- cubic yttrium sesquioxide, gallium-vacancy pair (GaY–VY), at the energy minimum of the migration path: PBEsol (remark: a rival form or path lies close; not checked against measurements) relaxation volume in charge state -3 with the Fermi level at the valence band maximum 6.8 Å³, relaxation volume in charge state -3 with the Fermi level at the conduction band minimum -5.4 Å³
- amorphous 3:2:1 indium-gallium-zinc oxide, O atom (bonded to 3 In and 1 Zn; 2.90 Å from the defect) at interstitial H (charge +1; as a hydroxyl; nearest metals Ga at 2.5 Å, In at 2.6 Å, In at 2.7 Å, In at 2.8 Å and In at 2.8 Å): r²SCAN (remark: such values missed their lab check; a learned potential made the glass) ¹⁷O C_Q 1.05 MHz, quadrupolar asymmetry parameter η_Q 0.18
- freestanding rutile-type SnO₂ (P42/mnm) nanosheet with (110) faces and a thickness of 6 cation layers, 2×1 supercell, non-passivated, 2 N_O and 1 V_O in each 43 Å² cell, dopants placed in the second cation layer: r2SCAN on r2SCAN+rVV10 geometries (remark: not checked against measurements) N dopant formation energy with NH₃ as the source and H₂O as the sink 2.872 eV per N, dopant-induced shift in the vacuum-level step ΔE_vac (dopant side minus far side) 0.19 eV
- N₂ on the hfac-covered Rh(111) surface (1.3 hfac nm⁻²), 1.57 nm² cell, hfac: hexafluoroacetylacetonate: r2SCAN+rVV10//rev-vdW-DF2 (remark: the same calculation in rev-vdW-DF2 missed its lab check on clean surfaces; the slab's lower magnetic state isn't used; the clean surface's cell may differ in width) change in adsorption energy relative to the clean surface (positive = weaker binding) -0.07 eV
- vertically stacked bilayer of HfSSe over ZrS₂ (HfSSe ordered Se-Hf-S from below) in AbC BcA stacking, stacking listed bottom to top, anions in uppercase, layers strained to a common in-plane lattice constant: r2SCAN+rVV10 (remark: not checked against measurements) calculated band-gap energy 0.87 eV
- diamond cubic elemental silicon, boron-silicon pair (B_{Si}–Siᵢ), spin-polarized, total moment 1 μB at charge state 0 and 0 μB at charge state -1: HSE06 (remark: one charge is never the lowest (negative U); such energies were too low in their lab check) vertical optical emission energy, conduction band to defect, charge 0 before capture 0.11 eV, E_opt (vertical), electron photoionization to the conduction band from charge -1 0.60 eV, vertical optical emission energy, defect to valence band, charge -1 before capture 0.54 eV, vertical photoionisation energy for hole release from charge state 0 1.03 eV
- bare Ir(111) surface, ordered monolayer of the thiol C11H22S (R-SH → RS* + ½ H2, R = undec-10-enyl), surface density 5.24 molecules per nm², 1 in each cell: rev-vdW-DF2 (remark: not checked against measurements; a thicker slab probably binds a little more strongly) SAM formation energy per molecule vs the unfunctionalized surface and gas-phase precursor (negative if exothermic) -2.37 eV, SAM formation energy per area vs the unfunctionalized surface and gas-phase precursor (favorable when negative) -12.4 eV/nm²
- amorphous 1:1:2 indium-gallium-zinc oxide, In atom (bonded to 5 O; 3.97 Å from the defect) at an O vacancy holding one H (charge -1; as H on metal; the missing O was bonded to 1 In, 1 Ga and 2 Zn; nearest metals In at 2.0 Å, Zn at 2.0 Å, Zn at 2.1 Å, Ga at 2.2 Å and Zn at 3.4 Å): r²SCAN (remark: not checked against measurements; a learned potential made the glass; metals trap two of the electrons, and in HSE06 such forms are almost never as stable as charge +1; without the cell's charged background, about 0.2 eV higher per unit of positive charge; with the core hole its sign may differ) In 1s binding energy shift without final-state effects, relative to the In average in the defect-free film -0.08 eV, initial-state ΔBE(In 1s) vs. the same atom without the defect 0.03 eV
- Sc_Cu in CuAl₂(001) (θ phase, Al-terminated, site depth 1.0 Å), scandium relaxes away from the ideal site: BEEF-vdW on rescaled rev-vdW-DF2 geometries (remark: the same calculation in rev-vdW-DF2 missed its lab check on pure metals; a whole plane shifted sideways, so it may depend on the slab's size; reference state: in this small cell a structure with slid planes lies lower) energy of segregation from the corresponding site 3.5 Å deep to this site (negative if favorable) -0.99 eV
- monoclinic zirconium(IV) oxide in P2₁/c, no. 14, rhodium substitutional on zirconium (RhZr), charge 0, spin 1/2, about C1 symmetry, nucleus: O with 1 Rh at 2.07 Å and 3 Zr at 2.17 to 2.29 Å, 2.07 Å from the atom with the most spin: r2SCAN on HSE06 geometries (remark: in a test radical the isotropic part was over 25% off the all-electron value) ¹⁷O Fermi contact term -1.33 MHz, ¹⁷O dipolar hyperfine coupling T (A∥ = a_iso + 2T) -3.33 MHz
- amorphous Ga-Zn oxide (Ga:Zn = 5:1), O atom (bonded to 2 Ga and 1 Zn; 3.25 Å from the defect) at interstitial H (charge +1; as a hydroxyl; nearest metals Ga at 2.5 Å, Ga at 2.6 Å, Ga at 2.6 Å, Ga at 2.7 Å and Ga at 3.3 Å): r²SCAN (remark: such values missed their lab check; a learned potential made the glass; includes a lasting rearrangement of the glass) ¹⁷O C_Q 6.15 MHz, quadrupolar asymmetry parameter η_Q 0.31
- Si0.5Ge0.5(100)-(2×1), with one F on each dimer atom, etch step (*Ge)(*GeF)(*Si)SiF + F(g) → (*GeF)(*Si)SiF2 + *Ge• (F• breaking the Si-Ge back bond, from the Si side), at a site where one Si atom starts bonded to F at 1.59, Si at 2.36, Ge at 2.39, Ge at 2.47 Å, 1.22 nm² cell: r2SCAN+rVV10 (remark: this method missed its lab check on barriers; no saddle was found; one random arrangement of the alloy; semilocal DFT tends to lower or remove radicals' barriers) barrier height measured from the initial state of the reaction path 0.00 eV
- F-bearing amorphous HfO₂, rearranged, recoil ejection of HfF from the surface, kick along the outward surface normal applied to HfF as a unit, bridging ligands included, 4 Hf-O, 2 Hf-F and 1 F-Hf surface bonds, Hf 3.49 Å beneath the topmost atom, 1.19 nm² supercell, T = 0 K: RPBE on r2SCAN geometries (remark: not checked against measurements; a learned potential made the glass) energy to remove a neutral HfF fragment to infinity without any relaxation 18.91 eV
- Ta(110) with 3.3×10¹⁴ F/cm² on its terrace, etch step *TaO + *F → TaOF(g) (the Ta is an adatom, and takes F from the terrace), 1.23 nm² surface cell: r2SCAN+rVV10 (remark: not checked against measurements) energy change of reaction through to fully separated products 5.55 eV, reaction energy with the products still adsorbed -0.23 eV, product desorption energy 5.78 eV, reaction energy with the product kept adsorbed in its lowest-energy geometry found -0.54 eV, product desorption energy, starting from its lowest-energy adsorption mode found 6.09 eV
- clean Ru(0001) surface, band of the C-H stretch of CH3 bonded to Ru and Si (the highest in wavenumber of 3 such; 2 modes per cell) at the reacting site before the step Cl* + SiMe3* → SiMe3Cl (earlier: SiMe3Cl dissociates at its bond to Cl), cell area 1.0 nm²: r2SCAN+rVV10 (remark: not checked against measurements) surface-normal component of the infrared intensity per cell 5.0 km/mol
- α-quartz SiO2 in P3221, Ir on Si's site, charge -2, spin 1/2, about C1 symmetry, nucleus: Si with 4 O at 1.58 to 1.64 Å, 3.04 Å from the atom with the most spin: r2SCAN on HSE06 geometries ∫(ρ↑ − ρ↓) dV over the atom's Voronoi cell 0.002 electrons
- SiO2 on the polar faces of 4H-SiC, Si atom (bonded to 2 O at 1.59 to 1.67 Å, 1 C at 2.02 Å and 1 Si at 2.63 Å; 1.4 Å from the defect's centre; 1.5 Å into the amorphous SiO2 from the interface at the C face (000-1) of 4H-SiC) at an O vacancy (charge 0; 2.5 Å into the amorphous SiO2 from the interface at the C face (000-1) of 4H-SiC) in a stack: PBEsol ΔSCF on HSE06 geometries (remark: atoms' shifts narrowly missed their lab check; one small model of the interface; the frozen core made Si's shifts 12% too large in test molecules) Si 2p CLS vs. the same atom with the defect absent -0.37 eV, Si 2p chemical shift due to initial-state effects, relative to the same atom in the defect-free system 0.12 eV, final-state contribution to the Si 2p core-level shift relative to the same atom without the defect -0.49 eV
- amorphous SiCN:H dielectric whose H atomic fraction is 21% (represented by Si₄₆N₃₂C₂₆H₂₈), reaction Si-H + H2 → Si-H + H2 of one molecule with one Si-H bond, single typical site, bond length 1.49 Å, target Si coordination: 1 H, 1 N, 2 C, leaving H coordination: 1 Si: PBE0-D3(BJ) on r2SCAN+rVV10 geometries (remark: the glass is a bond-switching model; this glass's gap and easiest reactions may be those of defects) calculated band gap at Γ of the host cell before the molecule is added 4.64 eV, calculated Γ-point band gap of the supercell in the pre-reaction complex 4.64 eV, calculated gamma-point energy gap of the simulation cell at the TS geometry 4.56 eV, calculated product-state energy gap of the cell at the Gamma point 4.64 eV
- amorphous Al₂O₃ surface with OH at an areal density of 7.2 nm⁻², surface O atom (bonded to 3 Al, and to Ti of the adsorbate; 1.8 Å below the adsorbate-free surface's top heavy atom) beside intact adsorbed Ti(OiPr)4, surface coverage 0.45 nm⁻²: r2SCAN ΔSCF on r2SCAN+rVV10 geometries (remark: its lab check passed, but had no case like this; one small patch, and a learned potential made the glass; the surface is metastable, as it has a lower form; a bond of the surface opens) E_B(O 1s) (adsorbate-free surface E_vac = 0, calibrated to one experimental line) 536.29 eV, O 1s relative binding energy (substrate line set to zero) 0.26 eV, initial-state O 1s chemical shift referenced to the substrate signal 0.47 eV, final-state contribution to the O 1s core-level shift relative to the substrate peak -0.21 eV
- β-gallium sesquioxide, titanium-oxygen pair (Ti_{Ga}–Oᵢ), charge 0, spin 1/2, on the Ga site with 6 O at a mean 2.00 Å, about C1 symmetry, nucleus: Ti with 7 O at 1.92 to 2.22 Å, part of the defect, 1.93 Å from the atom with the most spin: DD-PBE0 on HSE06 geometries (remark: this charge is never the stable one) ∫(ρ↑ − ρ↓) dV over the atom's Voronoi cell -0.027 electrons
- near-interface O vacancy at SiO₂ on fully relaxed Si₀.₂₅Ge₀.₇₅(001), 1.4 Å into the amorphous SiO2 from interface 1, total charge 0, reaction: Si-Si + H2 → Si-H + H-Si: HSE06 (remark: one path at one site in one model; the reactants have a lower arrangement; not checked against measurements) barrier for the forward reaction 2.61 eV
- overall reaction MoCl₅(g) + (39/4) SiH₂I₂(g) = MoSi₂(s) + (5/4) SiCl₄(g) + (13/2) SiHI₃(g) + (13/2) H₂(g): optB88-vdW//rev-vdW-DF2 (remark: this method missed its lab check, putting depositions too far uphill) ΔE_el for the reaction -4.53 eV, free energy of reaction, ΔG_r, at 200 °C and a partial pressure of 1 bar for each gas -5.80 eV, free energy of reaction, ΔG_r, at 300 °C and a partial pressure of 1 bar for each gas -6.03 eV, free energy of reaction, ΔG_r, at 400 °C and a partial pressure of 1 bar for each gas -6.27 eV
- vertically stacked bilayer of HfSSe over HfS₂ (HfSSe ordered S-Hf-Se from below) in AbC BcA stacking, stacking listed bottom to top, anions in uppercase, layers strained to a common in-plane lattice constant: HSE06-D3(BJ) on r2SCAN+rVV10 geometries (remark: not checked against measurements) Δφ (electrostatic potential in vacuum, above minus below) -31.8 mV
- cubic indium monoarsenide (InAs) in F4̄3m, no. 216, tensile axis ∥ [210], all other σ_ij = 0: r²SCAN lateral strain ε_lat parallel to [001] at 15% axial extension -8.0 %, lateral strain ε_lat parallel to [001] at 17.5% axial extension -9.8 %, lateral strain ε_lat parallel to [001] at 20% axial extension -11.8 %, lateral strain ε_lat parallel to [001] at 22.5% axial extension -14.2 %, lateral strain ε_lat parallel to [001] at 24% axial extension -16.0 %, lateral strain ε_lat parallel to [001] at 25% axial extension -17.2 %